{"compound": "CrRh3", "space_group": "P-6m2", "system": "Cu substituting for Rh (next to 3 Cr and 9 Rh), 1 in 27", "method": "r²SCAN-L", "remark": "doubtful: it includes the strain energy of another functional's geometry", "ΔE_sub [eV]": 0.74}
{"compound": "TiSn₂Pt₂Se₁₀", "space_group": "No. 156", "system": "Sb dopant on a Pt site (site 1 of 2), 1-in-6 replacement", "method": "DFT-HSE06", "remark": "doubtful: it includes the strain energy of another functional's geometry", "ΔE_sub [eV]": 1.22}
{"compound": "AgCd₂InS₄", "space_group": "No. 121", "system": "Ti dopant on an In site, 1-in-5 replacement", "method": "DFT (LDA)", "remark": "doubtful: it includes the strain energy of another functional's geometry", "ΔE_sub [eV]": -1.11}
{"compound": "AgAsS", "space_group": "Pnma", "system": "Bi substituting for As, 1 in 8", "method": "DFT-HSE06", "ΔE_sub [eV]": 0.20}
{"compound": "stannite-type copper zinc tin sulfide", "system": "Ca dopant on a Zn site, 1-in-4 replacement", "method": "DFT-r2SCAN", "ΔE_sub [eV]": -1.81}
{"compound": "Li₂NiO₆I", "space_group": "No. 146", "system": "Pt dopant on a Ni site, 1-in-4 replacement", "method": "DFT-r2SCAN", "remark": "doubtful", "ΔE_sub [eV]": -0.54}
{"compound": "CaNi₄O₈", "space_group": "No. 166", "system": "N dopant on an O site (site 1 of 2), 1-in-16 replacement", "method": "DFT-r2SCAN", "ΔE_sub [eV]": 3.16}
{"compound": "Ti₂ZnN MAX phase", "system": "Mo dopant on a Ti site, 1-in-16 replacement", "method": "r²SCAN+SOC", "ΔE_sub [eV]": 1.72}